optB88-vdW//rev-vdW-DF2 predicts that Ru(CO)4* dissociation to Ru(CO)3* + CO* on CO-precovered Ru(0001) (7.9 CO nm⁻²) (slab cell with a surface area of 1.02 nm²) (remark: the same calculation in rev-vdW-DF2 missed its lab check on clean surfaces' barriers; only an estimate, as no saddle converged; the clean surface's value is doubtful) has a transition-state energy relative to that on the clean surface, both referenced to the gas phase of 0.86 eV.
optB88-vdW//rev-vdW-DF2 gives Si3H8* → SiH3SiHSiH3* + H* on O-precovered, Si-terminated Mo3Si(110) (17.0 O/nm²) (slab cell with a surface area of 1.35 nm²) (remark: the same calculation in rev-vdW-DF2 missed its lab check on clean surfaces' barriers; the layer has a lower arrangement that the search missed; the saddle has no imaginary mode on a rigid slab; the surface itself rearranges; counts from the reactant's rearranged layer; the top may be too high, as its layer is in a higher form than the reactant's; the search may have missed a lower arrangement of the layer; may include a further rebuilding of the surface; it binds differently on the clean surface) a transition-state energy relative to that on the clean surface, both referenced to the gas phase of 2.13 eV.
rev-vdW-DF2 gives Si2Cl6* → SiCl2SiCl3* + Cl* on the Si-terminated NbSi2(10-12) surface with 3.3 N(CH3)2/nm² preadsorbed (slab cell with a surface area of 1.53 nm²) (remark: this method missed its lab check on clean surfaces' barriers; the layer rearranges into a higher form than its reference, and a lower one may exist; the search may have missed a lower arrangement of the layer; getting through the layer probably has a higher barrier; it binds differently on the clean surface) a transition-state energy relative to that on the clean surface, both referenced to the gas phase of -0.30 eV.
r²SCAN+rVV10//rev-vdW-DF2 predicts that Mo(C6H6)(CO)3* → Mo(C6H6)(CO)2* + CO* on C6H6-precovered Mo(110) (1.7 C6H6/nm²) (slab cell with a surface area of 1.75 nm²) (remark: the same calculation in rev-vdW-DF2 missed its lab check on clean surfaces' barriers; the barrier may be too high, as the path starts above the reactants' lowest state; the clean surface's value is doubtful) has a transition-state energy relative to that on the clean surface, both referenced to the gas phase of 0.12 eV.